Calculated properties

We ran r2SCAN on PaGeSe [I4/mmm] and found that its N(E$_{F}$) including spin-orbit coupling is 1.05 per eV per atom.
When PbMgCo$_{2}$F$_{8}$ [P2/m] is calculated with r2SCAN+U, the splitting between the top valence band and the next same-spin band is 0.20 eV.
When Sr$_{6}$Ag$_{2}$NS [P2$_{1}$/c] is calculated with r2SCAN+rVV10, the number of electrons in occupied 4d states per Ag atom is 9.9, the occupied Ag 4d band centre relative to E$_{F}$ is -4.78 eV, the number of electrons in occupied 2p states per N atom is 4.9, the occupied N 2p band centre relative to E$_{F}$ is -1.98 eV, the number of electrons in occupied 3p states per S atom is 5.4 and the occupied S 3p band centre relative to E$_{F}$ is -3.83 eV.
When Pd$_{8}$AlSe$_{2}$ [C2/m] is calculated with r2SCAN, the V/N is 15.6 A^3/atom.
We ran r2SCAN on SrCaCuGa [Amm2] and found that its average partial charge on strontium by Bader partitioning is 1.26 e, its average partial charge on calcium by Bader partitioning is 1.30 e, its average partial charge on copper by Bader partitioning is -1.23 e and its average partial charge on gallium by Bader partitioning is -1.34 e.
When Sr$_{3}$Al$_{2}$Sb$_{4}$ [C2/m] is calculated with r2SCAN+rVV10, the N(E$_{F}$) including spin-orbit coupling is 0.07 per eV per atom.
When Zr$_{5}$GeBi$_{3}$ [P6$_{3}$/mcm] is calculated with r2SCAN, the real part ε$_{1}$ of the complex permittivity for 633 nm light is -0.54 and the imaginary part of the dielectric function at 633 nm is 17.
We ran r2SCAN on Nb$_{4}$MoFe [P4/mmm] and found that its minimum niobium–iron bond distance d$_{min}$ is 2.71 angstrom and its minimum niobium–molybdenum bond distance d$_{min}$ is 2.77 angstrom.
We ran HSE06 on CeYC$_{2}$Br$_{2}$ [Cm] and found that its largest sphere-integrated Ce moment magnitude is 0.94 Bohr magnetons.
When Ti5MnIr6 [Immm] is calculated with r2SCAN, the stiffness coefficient c$_{11}$ is 336 GPa, the stiffness coefficient c$_{12}$ is 170 GPa, the stiffness coefficient c$_{13}$ is 181 GPa, the stiffness coefficient c$_{22}$ is 374 GPa, the stiffness coefficient c$_{23}$ is 177 GPa and the stiffness coefficient c$_{33}$ is 345 GPa.
When CuPd$_{3}$Se$_{6}$ [R3] is calculated with r2SCAN, the imaginary part of the interband dielectric function at 0.5 eV is 120, the imaginary part of the interband dielectric function at 0.75 eV is 76, the imaginary part of the interband dielectric function at 1 eV is 45, the imaginary part of the interband dielectric function at 1.25 eV is 30, the imaginary part of the interband dielectric function at 1.5 eV is 23 and the imaginary part of the interband dielectric function at 2 eV is 20.
When CaRhZn$_{2}$Ga [Imm2] is calculated with r2SCAN, the mean Ca Bader volume is 13.8 Å3, the mean Rh Bader volume is 22.2 Å3, the mean Zn Bader volume is 17.0 Å3 and the mean Ga Bader volume is 19.5 Å3.